Fm-3m Cs<sub>2</sub>PbCl<sub>6</sub> (111) grown on R-3m YOF (0001) | r2SCAN+rVV10 with HSE06 band edges | valence band offset (Cs<sub>2</sub>PbCl<sub>6</sub> relative to YOF): -0.751 eV | conduction band offset (Cs<sub>2</sub>PbCl<sub>6</sub> relative to YOF): -4.99 eV
tetragonal Cr<sub>4</sub>Al (I4/m, no. 87) | r²SCAN | computed electronic band gap: 0.24 eV
P4/nmm BiOCl (001) grown on Fd-3m Si (100), fit 2 | r2SCAN+rVV10 with HSE06 band edges | valence band offset (BiOCl relative to Si): -3.14 eV | conduction band offset (BiOCl relative to Si): -0.895 eV
R-3m Sb (0001)/I-42m Cu<sub>2</sub>ZnSiTe<sub>4</sub> (110) stack | r2SCAN+rVV10 | shortest interatomic distance across the interface: 2.51 Å | interface dipole: -0.418 eV
P63/m Si3N4(10-10) on P21/c Ba2Bi2O5(100) | r2SCAN+rVV10 | ideal work of separation (W<sub>sep</sub>): 1.85 J/m2 | shortest interatomic distance across the interface: 1.60 Å | interface dipole: 2.56 eV
GaSe monolayer contacted by RuO<sub>2</sub> (110) | r2SCAN+rVV10 | energy per unit area to separate the interface into unrelaxed slabs: 0.357 J/m2 | interfacial spacing: 2.34 Å | contact work function: 5.46 eV | vacuum-level shift ΔE<sub>vac</sub> upon sheet adsorption: -0.0796 eV
R-3m Sr3P2O8(0001) on P-4m2 InGaSb2(100) [zincblende (110)] | r2SCAN+rVV10 | ideal work of separation (W<sub>sep</sub>): 0.240 J/m2 | shortest interatomic distance across the interface: 3.33 Å | interface dipole: -0.357 eV
P4/mmm K2PtCl4(100) on I-42d CuInSe2(101) | r2SCAN+rVV10 | ideal work of separation (W<sub>sep</sub>): 0.183 J/m2 | shortest interatomic distance across the interface: 3.25 Å | interface dipole: -0.729 eV
Fm-3m Pt (100)/Pm-3n Mo<sub>3</sub>Ge (100) stack, fit 3 | r2SCAN+rVV10 | ideal work of separation (W<sub>sep</sub>): 5.24 J/m2 | shortest interatomic distance across the interface: 2.42 Å | V<sub>CPD</sub>: 1.76 eV
I4/mmm ZrAl<sub>3</sub> (001)/Fm-3m Cu (111) stack, fit 3 | r2SCAN+rVV10 | ideal work of separation (W<sub>sep</sub>): 3.20 J/m2 | shortest interatomic distance across the interface: 2.36 Å | V<sub>CPD</sub>: -0.618 eV
R32 Ni<sub>3</sub>S<sub>2</sub> (01-12)/F-43m AlAs (110) stack | r2SCAN+rVV10 | shortest interatomic distance across the interface: 2.34 Å | interface dipole: 0.151 eV
F-43m AlP(110) on F-43m BP(110) | r2SCAN+rVV10 with HSE06 band edges | valence band offset (AlP relative to BP): -1.15 eV | conduction band offset (AlP relative to BP): -0.832 eV